Calculated properties

Q: What does DFT-PBEsol give for a neutral Al-site vacancy (V_Al) in tetragonal MnNiAl₂ (P4/mmm) (32-atom cell)?
A: The average outward breathing displacement of the defect's nearest neighbours is -0.081 Å and the max. displacement of host atoms is 0.113 Å.

Experimentally, MgTiO3 (geikielite (hexagonal), R-3) has a refractive index of 2.19 (mean index).
Q: What does DFT-PBEsol give for monoclinic MgTiO₃ (magnesium metatitanate) (C2/m)?
A: The lowest ω_opt(Γ) (< 0 if imaginary) is 131.3 cm-1, the average high-frequency dielectric constant is 4.552 and the static refractive index n(0) averaged over directions is 2.134.

Q: What does EAM (force field) give for Ta2Ag3W3 (R-3m) (remark: doubtful: the cell and its end members may not have kept one structure)?
A: The formation energy referenced to the Im3̄m phases of Ta₅W₃ and Ag₅W₃ is 119.4 meV per atom.

Task: estimate the DFT-PBEsol result for a neutral Ta vacancy (site 1 of 3) in HfTa2C3 (P-3m1) (48-atom cell, from the pure elements).
Answer: defect formation energy 5.93 eV

Task: estimate the DFT (r2SCAN) result for neutral interstitial Si (Siᵢ) in trigonal SnSi₅C₆ (P3m1) (48-atom cell, from the pure elements) (remark: doubtful).
Answer: defect formation energy 7.40 eV

Q: What does DFT-PBEsol give for a Ga atom occupying a Si lattice site (Ga_Si) in tetragonal Hf₂SnSiO₈ (I4̄m2) (1 in 4) (remark: doubtful: it includes the strain energy of another functional's geometry)?
A: The substitutional energy is 5.47 eV.

Task: estimate the PET-OMat-S+D3(BJ) (machine-learned potential) result for a neutral Te-on-S antisite in Cd3SSeTe (P3m1) (under -1.5% of biaxial strain in the (0001) plane (on the ordered crystal's own axes), 24-atom cell, from the pure elements).
Answer: defect formation energy 0.72 eV

Q: What does DFT-PBE give for the (001) surface of FeSi-type OsSi (P213) (7.2 Å film)?
A: The WF is 4.86 eV.